Calculated properties

r2SCAN run on amorphous In-Ga-Zn oxide (In:Ga:Zn = 3:1:2), O vacancy holding two H (charge 0) (remark: not checked against measurements; a learned potential made the glass; with the core hole its sign may differ; some sites include a lasting rearrangement of the glass) finished: initial-state O 1s binding-energy shift (averaged over the O within 4 Å of the defect, relative to the same atoms without it, mean over 8 sites) = 0.00 eV, initial-state O 1s binding-energy shift (averaged over the O within 4 Å of the defect, relative to the same atoms without it, lowest of 8 sites) = -0.30 eV, initial-state O 1s binding-energy shift (averaged over the O within 4 Å of the defect, relative to the same atoms without it, highest of 8 sites) = 0.16 eV, scatter (1σ) of the initial-state O 1s binding-energy shift (among 8 sites, each averaged over the O within 4 Å of the defect, relative to the same atoms without it) = 0.14 eV
PBEsol on HSE06 geometries run on monoclinic HfO2 in P21/c, La on Hf's site next to interstitial Li, charge +1, spin 1/2, about C1 symmetry, nucleus: Hf with 7 O at 2.01 to 2.21 Å, 2.21 Å from the atom with the most spin finished: net spin on the atom (in its Voronoi cell) = -0.004 electrons
r2SCAN run on monoclinic O2Zr, Si–Ta complex (Si_Zr–Ta_Zr), charge state +1 finished: Bader charge of O (mean over 2 atoms 1.6 Å from the defect's centre) = -1.26 e, Bader charge of O (one atom 2.0 Å from the defect's centre) = -1.50 e, Bader charge of O (mean over 2 atoms 2.4 Å from the defect's centre) = -1.50 e, Bader charge of O (one atom 2.7 Å from the defect's centre) = -1.33 e, Bader charge of O (one atom 2.8 Å from the defect's centre) = -1.33 e, Bader charge of Zr (one atom 2.9 Å from the defect's centre) = 2.68 e
r2SCAN+rVV10 run on shorted parallel-plate capacitor made of (0001)-oriented WZ GaN and (111)-oriented, nitrogen-terminated VN electrodes, 8 cation layers, rock-salt VN strained to match the film, abrupt interfaces, single domain, layers numbered along the polarization direction (remark: not checked against measurements; an electrode reconstructed) finished: mean cation Bader charge in cation plane 7 = 1.62 e, mean cation Bader charge in cation plane 8 = 1.66 e
r2SCAN run on interstitial Au in fluorinated silica glass (SiOF) containing 7% F, charge state +2, averaged over the lowest-energy site in each cell (remark: this method missed its lab check; the glass is a bond-switching model) finished: distance from Au to its nearest atom = 2.14 Å
r2SCAN-D4/SMD//B3LYP-D4 run on aqueous cleavage of the Sn-O bond of Sn(OH)3-OSn(OH)2CH3 (a cluster model of a tin-oxo resist) by H2O2 (keeping its O-O bond), 1 M etchant, 3 more waters treated explicitly, bond from the metal to the incoming group forms first (remark: this method missed its lab check; in ωB97M-V/SMD it lies below a neighboring minimum, so is no barrier from that side; includes the metal's uptake of water; the metal may hold too few waters; forms with a further bridge, which can be much lower, were left out) finished: Gibbs energy of the second transition state relative to the separated reactants (H transfer, 25 °C) = -67.8 kJ/mol
PBEsol run on Ti adatom on graphene, biaxial tensile strain ε = 1.5%, single-adatom limit (remark: the same calculation in r2SCAN+rVV10 missed its lab check on barriers; a closer site of lower spin may have been missed) finished: hopping diffusion barrier in the easiest direction = 0.707 eV
LAK ΔSCF on r2SCAN geometries run on a-InGaZnO (In:Ga:Zn = 1:3:2), Ga atom (neighbours O at 1.81, 1.85, 1.87 and 1.88 Å; nearest metal Ga at 2.79 Å; 3.96 Å from the defect) at an O vacancy (charge +2; the missing O was bonded to 1 In and 2 Ga; nearest metals In at 2.2 Å, Ga at 2.4 Å, Ga at 2.8 Å, Ga at 2.9 Å and Zn at 3.0 Å) (remark: not checked against measurements; a learned potential made the glass; without the cell's charged background, about 0.2 eV higher per unit of positive charge) finished: core-level Ga 2p binding-energy shift (relative to its element's mean in the defect-free film) = 0.72 eV
RPBE on rescaled PBEsol geometries run on cubic Co in Fm-3m, isolated [100] nanowire with a diameter of 1 nm, made, periodic cell containing 26 atoms (remark: not checked against measurements) finished: excess energy over the bulk crystal (0 K) = 0.640 eV/atom, excess energy per nominal surface area (0 K) = 2.34 J/m²
PBEsol run on sphalerite-type ZnS(110) with a 2:1 mix of molecular and dissociated (SH + H) H2S, totaling one molecule per surface Zn, band of the less bonded S-H stretch of hydrogen-bonded SH2 bonded to Zn (the higher in wavenumber of 2 such; one mode per cell) at the reacting site after the step S-H* + SiMe3(NMe2) → S-SiMe3* + HNMe2, A_cell = 1.2 nm² (remark: the product may have lower forms) finished: harmonic wavenumber = 2369 cm-1
rev-vdW-DF2//r2SCAN+rVV10 run on SiO2(101) surface (α-cristobalite) bearing 4.9 OH/nm² as single silanols, reaction O-Ta(NMe2)4* + O → O-Ta(NMe2)3(NMeCH2)* + OH (hydrogen abstraction by a radical; following O-H* + Ta(NMe2)5 → O-Ta(NMe2)4* + HNMe2; the grafted Ta is bonded to one O of the surface), lateral cell area of 1.63 nm² (remark: not checked against measurements) finished: reaction energy (from the separated reactants to the separated products, at the best site found) = -0.83 eV
LAK with a full core hole on r2SCAN geometries run on amorphous indium-zinc oxide (5:1 In:Zn), O atom (neighbours In at 2.11 Å (which has 5 O), In at 2.14 Å (5 O), In at 2.20 Å (5 O); 3.22 Å from the defect) at an O vacancy (charge +2; the missing O was bonded to 3 In; nearest metals In at 2.3 Å, In at 2.5 Å, In at 3.0 Å, In at 3.6 Å and In at 3.7 Å) (remark: such values missed their lab check; a learned potential made the glass; includes a lasting rearrangement of the glass) finished: shift of the onset of the O K-edge absorption (relative to the same atom without the defect) = -0.74 eV, shift of the centroid of the O K-edge absorption (relative to the same atom without the defect) = 0.27 eV